First-principles data

Calculations on TiO2(B) in C2/m (-1% [100] uniaxial strain) with WC yield a calculated band gap of 2.72 eV. When TiO2 (TiO2 (B), C2/m) is measured, the band gap is 3.0 eV (n-type).

With DFT-r2SCAN, we obtain for MgS in P63mc (P63mc starting geometry) a calculated band gap of 4.15 eV.

Calculations on TaS3 in P21/m with HSE06+D3(BJ) (remark: doubtful: a missing or small moment may come from starting with too little spin, or none) yield a calculated band gap of 0.00 eV. Measurements on TaS3 (orthorhombic, C2221) find a band gap of 0.14 eV (Peierls gap 2Δ of the charge-density-wave state).

Calculations on MnPd3Ni4 in I4/mmm with DFT-PBEsol yield a calculated band gap of 0.00 eV.

Calculations on CSe2 in P42/mnm with r2SCAN0 yield a calculated band gap of 4.17 eV.

With DFT-r2SCAN, we obtain for GdIn2 in P6/mmm a calculated band gap of 0.00 eV.

With DFT-HSE06, we obtain for ordered Cs0.5Na0.5MgP in P4mm a calculated band gap of 1.82 eV.

With HSE12s, we obtain for Mg2PtPd3 in Cmmm a calculated band gap of 0.00 eV.

Calculations on W2CoPd2Si4 in P3m1 with DFT-HSE06 yield a calculated band gap of 0.00 eV.

Calculations on WCo2 in Fd-3m (no spin) with DFT-PBEsol yield a calculated band gap of 0.00 eV.

Calculations on YPtMn in Pmma with PBEsol+SOC (remark: not the ground state) yield a calculated band gap of 0.00 eV.

With DFT-HSE06, we obtain for ordered NaIn0.5Al0.5Se2 in I-4 a calculated band gap of 3.00 eV.